{"compound": "NiIrPt2", "space_group": "R3m", "method": "r2SCAN", "field gradient Vzz (Ni) [×10²¹ V/m²]": -0.57, "field gradient's asymmetry (Ni)": 0.00, "quadrupole coupling size (Ni) [MHz]": 2.23, "highest NQR line (Ni) [MHz]": 1.12}
{"compound": "C12H10N4", "space_group": "P21/c", "method": "r2SCAN+rVV10", "shear modulus [GPa]": 5.5, "Young's modulus [GPa]": 14.6, "Poisson ratio": 0.32, "density [g/cm³]": 1.40, "hydrostatic bulk modulus [GPa]": 11.8, "universal anisotropy index": 3.1}
{"compound": "CeAm2TaO6", "space_group": "P21/c", "method": "r2SCAN+U", "net magnetic moment [μB per atom]": 0.00}
{"compound": "CaLa6Te8", "space_group": "Fm-3m", "method": "r2SCAN+rVV10", "remark": "metallic, and in good metals electrons carry most of the heat", "bulk over shear modulus": 1.97, "longitudinal sound speed [km/s]": 3.82, "transverse sound speed [km/s]": 2.10, "mean sound speed [km/s]": 2.34, "Debye temperature [K]": 212, "minimum lattice thermal conductivity [W/(m K)]": 0.41}
{"compound": "Na4Pu3VS8", "space_group": "R-3m", "method": "r2SCAN", "magnetisation [T]": 0.55, "spin polarisation at Fermi level [%]": 100}
{"compound": "RhRuF6", "space_group": "P312", "method": "r2SCAN", "electrons per atom (filled shells, Rh 4d)": 7.1, "band centre from the valence band top (filled shells, Rh 4d) [eV]": -2.61, "electrons per atom (filled shells, Ru 4d)": 6.0, "band centre from the valence band top (filled shells, Ru 4d) [eV]": -2.48, "electrons per atom (filled shells, F 2p)": 5.5, "band centre from the valence band top (filled shells, F 2p) [eV]": -5.62}
{"compound": "SrAgSeF", "space_group": "P4/nmm", "method": "r2SCAN", "mean electron effective mass [electron masses]": 0.32}
{"compound": "Y8PtSb3Te4", "space_group": "R-3m", "method": "r2SCAN+rVV10", "states at Fermi level with spin-orbit coupling [per eV per atom]": 0.48}
{"compound": "BiInO3", "space_group": "R3c", "method": "r2SCAN", "bulk modulus [GPa]": 88}
{"compound": "C2H6MnO6S", "space_group": "Fddd", "method": "r2SCAN+U+rVV10 shifted to the HSE06 gap", "refractive index at 589 nm (along a)": 1.65, "refractive index at 589 nm (along b)": 1.60, "refractive index at 589 nm (along c)": 1.61}
{"compound": "Y8GeSe3S4", "space_group": "R-3m", "method": "r2SCAN", "states at the Fermi level [per eV per atom]": 0.38}
{"compound": "Bi4B6O15", "space_group": "C2/c", "method": "r2SCAN shifted to the HSE06 gap + SOC", "refractive index at long wavelengths": 2.18, "electronic permittivity": 4.74, "refractive index at 589 nm": 2.25, "birefringence at long wavelengths": 0.015, "birefringence at 589 nm": 0.018, "Abbe number": 21}
{"compound": "VNi2P3", "space_group": "Pmc21", "method": "r2SCAN", "mean interband ε2 from 800 to 2500 nm": 34}
{"compound": "Sr2PtAg", "space_group": "P21/m", "method": "r2SCAN", "resistivity times mean free path along worst axis [×10⁻¹⁶ Ω m²]": 36.9}
{"compound": "Cu10Zn2Sb4S13", "space_group": "I-42m", "method": "r2SCAN", "volume [Å³ per atom]": 19.2}
{"compound": "LaV2Ir2", "space_group": "I4/mmm", "method": "r2SCAN", "interband ε2 (0.5 eV)": 61, "interband ε2 (0.75 eV)": 44, "interband ε2 (1 eV)": 30, "interband ε2 (1.25 eV)": 27, "interband ε2 (1.5 eV)": 25, "interband ε2 (2 eV)": 24}
{"compound": "Co5PdPt2", "space_group": "I4/mmm", "method": "r2SCAN", "electrons per atom (filled shells, Co 3d)": 7.7, "band centre from the Fermi level (filled shells, Co 3d) [eV]": -2.73, "electrons per atom (filled shells, Pd 4d)": 9.3, "band centre from the Fermi level (filled shells, Pd 4d) [eV]": -3.79, "electrons per atom (filled shells, Pt 5d)": 9.0, "band centre from the Fermi level (filled shells, Pt 5d) [eV]": -3.86}
{"compound": "Hf4FeCu3", "space_group": "Pmmm", "method": "r2SCAN", "net magnetic moment [μB per atom]": 0.10}
{"compound": "LiRuPdSi", "space_group": "F-43m", "method": "r2SCAN", "plasma frequency [eV]": 6.18, "rms Fermi velocity [×10⁵ m/s]": 7.96, "resistivity times mean free path [×10⁻¹⁶ Ω m²]": 10.4}
{"compound": "La2NiPdZn4", "space_group": "Amm2", "method": "r2SCAN", "mean Bader basin volume (La) [Å³]": 22.4, "mean Bader basin volume (Ni) [Å³]": 16.4, "mean Bader basin volume (Pd) [Å³]": 21.0, "mean Bader basin volume (Zn) [Å³]": 18.0}
{"compound": "1T-manganese diselenide", "method": "r2SCAN+rVV10", "interband ε2 (0.5 eV)": 14, "interband ε2 (0.75 eV)": 17, "interband ε2 (1 eV)": 17, "interband ε2 (1.25 eV)": 17, "interband ε2 (1.5 eV)": 14, "interband ε2 (2 eV)": 14}
{"compound": "C18H28FeN14O2Se2", "space_group": "P-1", "method": "r2SCAN+rVV10", "net magnetic moment [μB per atom]": 0.00}
{"compound": "Li4ErTm3Te8", "space_group": "R-3m", "method": "r2SCAN+rVV10 shifted to the HSE06 gap", "refractive index at long wavelengths": 2.76, "electronic permittivity": 7.60, "refractive index at 589 nm": 3.11, "birefringence at long wavelengths": 0.137, "birefringence at 589 nm": 0.265, "onset of direct absorption at 1 per μm [eV]": 2.90}
{"compound": "GdPtSbO6", "space_group": "P312", "method": "r2SCAN", "volume [Å³ per atom]": 13.1}